Calculated properties

1. decomposition of adsorbed BOC(CH₃)(CHC(CH₃)(O)) to adsorbed acetylacetonate and adsorbed atomic boron on the (321) surface of molybdenum, acac: acetylacetonate: rev-vdW-DF2 (remark: not checked against measurements) ΔE of reaction with adsorbates at infinite separation -0.17 eV
2. V_O in the m-HfO₂(010)/W(110) stack (two W(110) electrodes, O excess of 5.6 nm⁻²), 1.9 Å from the outermost electrode layer at interface 2, site with 2 Hf + 1 W nearest neighbours, areal density 9.4×10¹³ cm⁻²: DFT (PBEsol) (remark: one site in one model; not checked against measurements) defect formation energy at the electrode Fermi level, referenced to O₂ molecules 4.53 eV, O scavenging energy, site to electrode interstitial (negative if favorable) 4.44 eV, interface segregation energy of O from this site, nearer interface (negative if favourable) 0.76 eV
3. amorphous indium gallium zinc oxide with an atomic ratio of In:Ga:Zn = 4:2:3, O atom (bonded to 1 Ga and 3 Zn; 3.51 Å from the defect) at interstitial H (charge -1; as a hydroxyl; nearest metals Zn at 2.4 Å, Zn at 2.4 Å, Ga at 2.5 Å, Zn at 2.6 Å and Ga at 2.8 Å): HSE06 on r2SCAN geometries (remark: such values missed their lab check; a learned potential made the glass; it may ionize in a larger cell; metals trap two of the electrons, and in HSE06 such forms are almost never as stable as charge +1) ¹⁷O quadrupolar coupling constant C_Q 3.95 MHz
4. Fe on Se's site in free-standing monolayer 2H-MoSe2: rev-vdW-DF2 (remark: such values missed their lab check) ε(+/0) − E_v 0.49 eV, E_c − ε(+/0) 1.00 eV, CTL (+1/0) w.r.t. vacuum -5.04 eV, ε(0/−) − E_v 1.38 eV, E_c − ε(0/−) 0.11 eV, CTL (0/-1) w.r.t. vacuum -4.15 eV